Computed values

CO/Mo(111), 1.2 nm² surface supercell / optB88-vdW//rev-vdW-DF2 / E$_{ads}$ per adsorbate at 14.1 nm⁻² (average, negative = bound) -1.49 eV
NO adsorbed on Si-terminated tetragonal MoSi$_{2}$(112), 1.24 nm² surface supercell / rev-vdW-DF2 (remark: not checked against measurements; the surface itself rearranges; at best metastable in rev-vdW-DF2; lies above a mixture of thinner and denser layers in rev-vdW-DF2) / E$_{ads}$ per adsorbate at 8.1 nm⁻² (average, negative = bound) -2.45 eV
CH$_{2}$CHCHCH$_{2}$/Ru(10$\bar{1}$5), 1.35 nm² surface supercell / rev-vdW-DF2 / E$_{ads}$ per adsorbate at 0.7 nm⁻² (average, negative = bound) -3.16 eV / E$_{ads}$ per adsorbate at 1.5 nm⁻² (average, negative = bound) -2.99 eV / E$_{ads}$ per adsorbate at 2.2 nm⁻² (average, negative = bound) -2.68 eV / E$_{ads}$ per adsorbate at 3.0 nm⁻² (average, negative = bound) -2.44 eV / E$_{ads}$ per adsorbate at 3.7 nm⁻² (average, negative = bound) -2.16 eV / E$_{ads}$ per adsorbate at 4.4 nm⁻² (average, negative = bound) -1.75 eV
adlayer of cod on Si-terminated PtSi(011) (axes b < a < c), 1.58 nm² cell, cod: 1,5-cyclooctadiene / r2SCAN+rVV10//rev-vdW-DF2 (remark: not checked against measurements; a forced packing, past saturation; may be too high, as it was run without spin) / E$_{ads}$ per adsorbate at 3.8 nm⁻² (average, negative = bound) -1.33 eV
AlF/Ir(211), 1.09 nm² surface supercell / RPBE//rev-vdW-DF2 (remark: not checked against measurements; lies above a mixture of thinner and denser layers in rev-vdW-DF2) / E$_{ads}$ per adsorbate at 3.7 nm⁻² (average, negative = bound) -3.53 eV / E$_{ads}$ per adsorbate at 7.3 nm⁻² (average, negative = bound) -3.48 eV / E$_{ads}$ per adsorbate at 9.1 nm⁻² (average, negative = bound) -3.36 eV
CO/NiAl(110), Al/Ni-terminated surface, 0.94 nm² surface supercell / optB88-vdW//rev-vdW-DF2 (remark: not checked against measurements) / E$_{ads}$ per adsorbate at 1.1 nm⁻² (average, negative = bound) -1.23 eV / E$_{ads}$ per adsorbate at 4.3 nm⁻² (average, negative = bound) -1.24 eV / E$_{ads}$ per adsorbate at 6.4 nm⁻² (average, negative = bound) -1.23 eV / E$_{ads}$ per adsorbate at 8.5 nm⁻² (average, negative = bound) -1.19 eV / E$_{ads}$ per adsorbate at 9.6 nm⁻² (average, negative = bound) -1.10 eV / E$_{ads}$ per adsorbate at 10.7 nm⁻² (average, negative = bound) -1.03 eV
NO adlayer on the Ni/Si-terminated NiSi(010) surface (b < a < c), 1.16 nm² surface supercell / rev-vdW-DF2 (remark: not checked against measurements; the surface itself rearranges; at best metastable in rev-vdW-DF2; a forced packing, past saturation) / E$_{ads}$ per adsorbate at 14.7 nm⁻² (average, negative = bound) -1.37 eV
an adlayer of tmeda on Si-terminated NiSi2(111), 1.15 nm² cell, tmeda: tetramethylethylenediamine / r2SCAN+rVV10//rev-vdW-DF2 (remark: not checked against measurements; lies above a mixture of thinner and denser layers in rev-vdW-DF2) / E$_{ads}$ per adsorbate at 1.7 nm⁻² (average, negative = bound) -1.40 eV
overlayer of NH$_{3}$ on the Mo/N-terminated (001) surface of β-Mo$_{2}$N, 1.08 nm² surface supercell / rev-vdW-DF2 (remark: not checked against measurements; at best metastable in rev-vdW-DF2) / E$_{ads}$ per adsorbate at 9.3 nm⁻² (average, negative = bound) -0.76 eV
an adlayer of PF3 on Al/Ru-terminated RuAl(110), 1.01 nm² cell / r2SCAN+rVV10//rev-vdW-DF2 (remark: not checked against measurements; a forced packing, past saturation; the slab's lower magnetic state isn't used) / E$_{ads}$ per adsorbate at 6.9 nm⁻² (average, negative = bound) -1.71 eV
N(CH$_{3}$)$_{3}$ adlayer on Al-terminated Al$_{3}$Ti(110), 1.4 nm² surface supercell / r2SCAN+rVV10//rev-vdW-DF2 (remark: not checked against measurements) / E$_{ads}$ per adsorbate at 0.7 nm⁻² (average, negative = bound) -1.13 eV / E$_{ads}$ per adsorbate at 1.4 nm⁻² (average, negative = bound) -1.07 eV / E$_{ads}$ per adsorbate at 2.1 nm⁻² (average, negative = bound) -0.99 eV
Al-terminated γ-TiAl(110) bearing a NH$_{3}$ adlayer, 1.37 nm² surface supercell / r2SCAN+rVV10//rev-vdW-DF2 (remark: not checked against measurements; the program warned about an electronic state; the slab's lower magnetic state isn't used) / E$_{ads}$ per adsorbate at 6.6 nm⁻² (average, negative = bound) -0.47 eV
NH$_{3}$/Rh(111), 1.01 nm² surface supercell / optB88-vdW//rev-vdW-DF2 / E$_{ads}$ per adsorbate at 7.0 nm⁻² (average, negative = bound) -0.60 eV
C$_{6}$H$_{6}$/Ti$_{5}$Si$_{3}$(0001), Si/Ti-terminated surface, 1.44 nm² surface supercell / RPBE//rev-vdW-DF2 (remark: not checked against measurements; the program warned about an electronic state) / E$_{ads}$ per adsorbate at 0.7 nm⁻² (average, negative = bound) -0.39 eV / E$_{ads}$ per adsorbate at 1.4 nm⁻² (average, negative = bound) -0.34 eV / E$_{ads}$ per adsorbate at 2.1 nm⁻² (average, negative = bound) -0.25 eV
CH$_{3}$/Pt(111), 1.29 nm² surface supercell / rev-vdW-DF2 (remark: at best metastable in rev-vdW-DF2; a forced packing, past saturation) / E$_{ads}$ per adsorbate at 11.7 nm⁻² (average, negative = bound) -1.46 eV
an adlayer of NO on Al/Ir-terminated IrAl(110), 1.02 nm² cell / RPBE//rev-vdW-DF2 (remark: not checked against measurements; lies above a mixture of thinner and denser layers in rev-vdW-DF2) / E$_{ads}$ per adsorbate at 8.8 nm⁻² (average, negative = bound) -0.93 eV
Si-terminated HfSi(210) (unit cell with b < c < a) with an adsorbed layer of NO, 1.07 nm² surface supercell / optB88-vdW//rev-vdW-DF2 (remark: not checked against measurements; the surface itself rearranges; at best metastable in rev-vdW-DF2) / E$_{ads}$ per adsorbate at 9.4 nm⁻² (average, negative = bound) -2.49 eV / E$_{ads}$ per adsorbate at 10.3 nm⁻² (average, negative = bound) -2.39 eV
NH$_{3}$/TiN(100), N/Ti-terminated surface, 1.07 nm² surface supercell / RPBE//rev-vdW-DF2 (remark: not checked against measurements) / E$_{ads}$ per adsorbate at 0.9 nm⁻² (average, negative = bound) -0.37 eV / E$_{ads}$ per adsorbate at 3.7 nm⁻² (average, negative = bound) -0.30 eV / E$_{ads}$ per adsorbate at 5.6 nm⁻² (average, negative = bound) -0.24 eV / E$_{ads}$ per adsorbate at 7.5 nm⁻² (average, negative = bound) -0.13 eV / E$_{ads}$ per adsorbate at 11.2 nm⁻² (average, negative = bound) 0.12 eV
Si-terminated TiSi(210) (unit cell with b < c < a) with an adsorbed layer of NO, 0.97 nm² surface supercell / rev-vdW-DF2 (remark: not checked against measurements; the surface itself rearranges; at best metastable in rev-vdW-DF2; lies above a mixture of thinner and denser layers in rev-vdW-DF2) / E$_{ads}$ per adsorbate at 8.2 nm⁻² (average, negative = bound) -2.45 eV / E$_{ads}$ per adsorbate at 10.3 nm⁻² (average, negative = bound) -2.20 eV
NO adsorbate layer on Si-terminated IrSi(011), indexed with b < a < c, 1.57 nm² surface supercell / rev-vdW-DF2 (remark: not checked against measurements; the surface itself rearranges) / E$_{ads}$ per adsorbate at 6.4 nm⁻² (average, negative = bound) -1.69 eV / E$_{ads}$ per adsorbate at 7.6 nm⁻² (average, negative = bound) -1.61 eV
an adlayer of CH3 on Al/Co-terminated CoAl(110), 0.91 nm² cell / RPBE//rev-vdW-DF2 (remark: not checked against measurements) / E$_{ads}$ per adsorbate at 1.1 nm⁻² (average, negative = bound) -1.69 eV / E$_{ads}$ per adsorbate at 3.3 nm⁻² (average, negative = bound) -1.68 eV / E$_{ads}$ per adsorbate at 4.4 nm⁻² (average, negative = bound) -1.68 eV / E$_{ads}$ per adsorbate at 6.6 nm⁻² (average, negative = bound) -1.46 eV / E$_{ads}$ per adsorbate at 7.7 nm⁻² (average, negative = bound) -1.35 eV / E$_{ads}$ per adsorbate at 8.8 nm⁻² (average, negative = bound) -1.24 eV
(001) facet of θ-CuAl$_{2}$, Al-terminated, with adsorbed CO, 1.46 nm² surface supercell / rev-vdW-DF2 (remark: not checked against measurements; the surface itself rearranges) / E$_{ads}$ per adsorbate at 5.5 nm⁻² (average, negative = bound) -1.00 eV / E$_{ads}$ per adsorbate at 17.1 nm⁻² (average, negative = bound) -0.63 eV
CH$_{3}$/Cu(111), 0.9 nm² surface supercell / optB88-vdW//rev-vdW-DF2 (remark: a forced packing, past saturation) / E$_{ads}$ per adsorbate at 12.2 nm⁻² (average, negative = bound) -0.81 eV
NH$_{3}$ adlayer on Si-terminated TaSi$_{2}$(10$\bar{1}$2), 1.53 nm² surface supercell / RPBE//rev-vdW-DF2 (remark: not checked against measurements) / E$_{ads}$ per adsorbate at 0.7 nm⁻² (average, negative = bound) -0.45 eV / E$_{ads}$ per adsorbate at 2.6 nm⁻² (average, negative = bound) -0.25 eV / E$_{ads}$ per adsorbate at 3.9 nm⁻² (average, negative = bound) -0.10 eV / E$_{ads}$ per adsorbate at 4.6 nm⁻² (average, negative = bound) -0.04 eV / E$_{ads}$ per adsorbate at 5.2 nm⁻² (average, negative = bound) 0.03 eV